| Crystal | Space group | Functional | Remark | ω<sub>max</sub>(Γ) [cm^-1] |
|---|---|---|---|---|
| Ti<sub>2</sub>Mo<sub>2</sub>CN | Imm2 | PET-MAD-S 1.6 (machine-learned potential) | without LO-TO splitting | 671 |
| Ag3Cu2 | P4mm | EAM (force field) | without LO-TO splitting | 238 |
| MgZn3Se3Te | R3m | PET-MAD-S 1.6 (machine-learned potential) | without LO-TO splitting | 302 |
| YCuZn | P-62m | PBEsol | without LO-TO splitting | 194 |
| Ag<sub>4</sub>Al<sub>5</sub> | I4/mmm | EAM (force field) | without LO-TO splitting | 254 |
| CdSn<sub>3</sub>Te<sub>4</sub> | P4/mmm | MACE-MPA-0 (machine-learned potential) | without LO-TO splitting | 109 |
| KIrS2 | R3m | SevenNet-l3i5 (machine-learned potential) | without LO-TO splitting | 322 |
| Zr<sub>5</sub>RhZn<sub>4</sub> | P4/mmm | PBEsol | without LO-TO splitting | 215 |